| Compound | Case | Method | Remark | Result |
|---|---|---|---|---|
| O dangling bond (backed by one Si) near the interface of SiO2 on Si(001) | 3.8 Å into the amorphous SiO2 from interface 1, total charge 0, reaction: O-H + H′2 → O-H′ + HH′ | HISS | one path at one site in one model; the same calculation in HSE06 missed its lab check | energy of the transition state with respect to a lone neutral passivated site and a free H<sub>2</sub> molecule 3.11 eV; ΔE of the final state (reference: passivated site alone at q = 0 and free H<sub>2</sub>) 0.03 eV |
| O dangling bond (backed by one Si) near the interface of SiO2 on Si0.75Ge0.25(001) strained to Si | 5.3 Å into the amorphous SiO2 from interface 1, total charge 0, reaction: O-H + H′2 → O-H′ + HH′ | HSE | one path at one site in one model; this method missed its lab check | energy of the transition state with respect to a lone neutral passivated site and a free H<sub>2</sub> molecule 2.97 eV |
| threefold-coordinated N with a dangling bond (bonded to three Ga) near Si<sub>3</sub>N<sub>4</sub>/GaN interfaces on polar GaN faces | 0.8 Å into the GaN from interface 2, the N face, (000-1), of GaN against Si3N4, total charge 0, reaction: N-H + H′2 → N-H′ + HH′ | RPBE | one path at one site in one model; an end point may not be fully relaxed; more than one step, with one saddle converged; not checked against measurements | energy of the transition state with respect to a lone neutral passivated site and a free H<sub>2</sub> molecule 1.43 eV |